Formula & Method & Remark & Result \\
\hline
Pm-3m PdCu3(100) on Pmc21 ScAlN2(010) [wurtzite (10-10)] & r2SCAN+rVV10 & this method failed a lab check: work of separation & work of separation W_sep 2.17 J/m^2 \\
F-43m GaAs(100) on Fm-3m NiO(100) & r2SCAN+rVV10 & - & work of separation W_sep 1.12 J/m^2; minimum distance across the interface d_min 1.95 angstrom; interfacial dipole shift 0.789 eV \\
Fm-3m Al(111) on P21/c As2Se3(010) & r2SCAN+rVV10 & this method failed a lab check: work of separation & work of separation W_sep 0.477 J/m^2 \\
W (110) coating on La-terminated La2SiO5 (010) & r2SCAN+rVV10 & this method failed a lab check: a work of adhesion's change between two substrates & work of separation W_sep 1.33 J/m^2; work of adhesion (lesser of the work of separation and twice the metal surface energy) 1.33 J/m^2; contact angle 131 deg \\
Au (100)/BaSrTi2O6 (110) [perovskite (100)] interface & r2SCAN+rVV10 & this method failed a lab check: work of separation & work of separation W_sep 0.933 J/m^2 \\
BaZrO3 (100)/MgSe (100) interface & r2SCAN+rVV10 & - & work of separation W_sep 0.824 J/m^2; minimum distance across the interface d_min 2.08 angstrom; interfacial dipole shift -1.17 eV \\
Fm-3m Al(100) on Pm-3m CsCl(110) & r2SCAN+rVV10 & this method failed a lab check: work of separation & work of separation W_sep 0.274 J/m^2 \\
Cu (001) coating on anatase-type TiO2 (001) & r2SCAN+rVV10 & this method failed a lab check: a work of adhesion's change between two substrates & work of separation W_sep 1.16 J/m^2; work of adhesion (lesser of the work of separation and twice the metal surface energy) 1.16 J/m^2; contact angle 115 deg \\
ZrSi2 (010)/V3Ge (100) interface & r2SCAN+rVV10 & - & work of separation W_sep 4.06 J/m^2; minimum distance across the interface d_min 2.33 angstrom; work function difference (film minus the substrate) 0.915 eV \\
CsCuO (010)/WSe2 (0001) interface, lattice match 2 & r2SCAN+rVV10 & - & work of separation W_sep 0.263 J/m^2; minimum distance across the interface d_min 3.81 angstrom; interfacial dipole shift -2.07 eV \\
Fm-3m TiC(100) on I4/mmm In(110) & r2SCAN+rVV10 & - & work of separation W_sep 1.24 J/m^2; minimum distance across the interface d_min 2.35 angstrom; work function difference (film minus the substrate) 0.456 eV \\
Pm-3m ZrRh3(100) on I41/amd BaCu2O2(001), fit 2 & r2SCAN+rVV10 & this method failed a lab check: work of separation & work of separation W_sep 2.62 J/m^2 \\